HSE06 ΔSCF on r2SCAN+rVV10 geometries predicts that an O atom (in HO2; bonded to H and O; donating an H bond to O) of reacted O3 (split into HO2 (with H from the slab, on Hf) and H2NO (with NH2 from the slab, with no bond to the surface)) on aminated monoclinic HfO<sub>2</sub>(001) slab with 3.8 NH<sub>2</sub> and 3.8 OH per nm², both in bridge sites (0.95 nm⁻² coverage) (remark: its lab check passed, but had no case like this; the surface is metastable, as it has a lower form; other products may be lower; less sure, as electrons probably drifted into a level that the hole pulls down) has an O 1s core-level binding energy (CLBE, from the surface's pre-adsorption vacuum level, aligned to one measured peak) of 537.27 eV and an O 1s BE shift from the substrate signal of 2.58 eV.
PBEsol ΔSCF on r2SCAN+rVV10 geometries predicts that a surface O atom (bonded to H and Si, and to Ga of the adsorbate; donating an H bond to O; 0.1 Å below the adsorbate-free surface's top heavy atom) beside the adsorbed product of the step O-GaEt2* → O-GaHEt* + CH2=CH2 (earlier: GaEt3 binds at O-H and loses Et as C2H6) on α-cristobalite SiO<sub>2</sub>(101) surface with 4.9 single silanol groups per nm² (0.61 nm⁻² coverage) (remark: its lab check passed, but had no case like this; the product may have lower forms) has an O 1s core-level binding energy (CLBE, from the surface's pre-adsorption vacuum level, aligned to one measured peak) of 539.24 eV and an O 1s BE shift from the substrate signal of 1.30 eV.
RPBE ΔSCF on r2SCAN+rVV10 geometries gives an O atom (in C8H10O2Ru; bonded to C; the higher in binding energy of 2 such) of the adsorbed product of the step Ru(dmbd)(CO)3 → Ru(dmbd)(CO)2* + CO* (dmbd = 2,3-dimethylbutadiene) on Pt(111)-(2×2) with 0.25 ML of O in fcc sites (0.94 nm⁻² coverage) (remark: its lab check passed, but had no case like this; the program warned about the relaxation's electronic state; the product may have lower forms) an E<sub>B</sub>(O 1s) (E<sub>F</sub> = 0, calibrated to one experimental line) of 531.36 eV.
PBEsol ΔSCF on r2SCAN geometries gives an added O atom (bonded to 1 Al at 1.70 Å and 1 Ti at 1.75 Å with an angle of 119°; 1.7 Å into the amorphous Al2O3 from the electrode's outer plane) at interstitial O (1.7 Å into the amorphous Al2O3 from the electrode's outer plane) in a stack of amorphous Al<sub>2</sub>O<sub>3</sub> layer between (001)-oriented TiN electrodes with an additional 5.2 oxygen atoms per square nanometre (remark: atoms' shifts narrowly missed their lab check; one small model of the interface; the stack has a lower, rebuilt form; includes a wider rearrangement of the stack; atoms move off their sites; the oxide's binding energies are probably too high) an O 1s core-electron binding energy (CEBE) from the Fermi level, with one-line calibration to experiment of 529.76 eV.
r2SCAN ΔSCF on r2SCAN+rVV10 geometries predicts that an O atom (bonded to 2 Ge of the surface) of reacted N2O (split into N2 (with no bond to the surface) and O (on Ge)) on dimerized Ge(100) (2×1) fully covered by OH/H pairs, one per dimer, with the OH groups in line along one side of the row (0.78 nm⁻² coverage) (remark: other products may be lower) has an O 1s core-level binding energy (CLBE, from the surface's pre-adsorption vacuum level, aligned to one measured peak) of 534.88 eV.
r2SCAN ΔSCF on r2SCAN+rVV10 geometries gives a surface O atom (bonded to 3 Al; accepting an H bond from O; 2.9 Å below the adsorbate-free surface's top heavy atom) beside intact adsorbed octafluorocyclobutane on OH-terminated amorphous Al<sub>2</sub>O<sub>3</sub> (7.2 OH nm⁻²) (0.90 nm⁻² coverage) (remark: its lab check passed, but had no case like this; one small patch, and a learned potential made the glass; the surface is metastable, as it has a lower form; a bond of the surface opens) an O 1s core-level binding energy (CLBE, from the surface's pre-adsorption vacuum level, aligned to one measured peak) of 535.83 eV, an O 1s BE shift from the substrate signal of -0.20 eV, an initial-state term of ΔE<sub>B</sub>(O 1s) relative to the substrate line of -0.28 eV and a final-state (screening) contribution to the O 1s binding energy shift from the substrate line of 0.08 eV.
HSE06 ΔSCF on r2SCAN+rVV10 geometries gives a surface O atom (bonded to H and Ti, and to Ti of the adsorbate; donating an H bond to O; 0.1 Å above the adsorbate-free surface's top heavy atom) beside the adsorbed product of the step O-TiI3* + H2O → O-TiI2(OH)* + HI (earlier: TiI4 binds at O-H and loses I as HI) on OH-terminated anatase TiO<sub>2</sub>(001) (4.7 terminal OH nm⁻²) (0.78 nm⁻² coverage) (remark: its lab check passed, but had no case like this; the real surface's full reconstruction is left out; the product may have lower forms) an O 1s core-level binding energy (CLBE, from the surface's pre-adsorption vacuum level, aligned to one measured peak) of 536.54 eV and an O 1s BE shift from the substrate signal of 0.79 eV.
RPBE ΔSCF on r2SCAN+rVV10 geometries gives an O atom (bonded to S, and to Ru of the surface) of intact adsorbed SO2 on Ru(0001), with a full layer of H in fcc hollows (coverage 0.99 per nm²) (remark: a bond of the surface opens) an E<sub>B</sub>(O 1s) (E<sub>F</sub> = 0, calibrated to one experimental line) of 530.25 eV.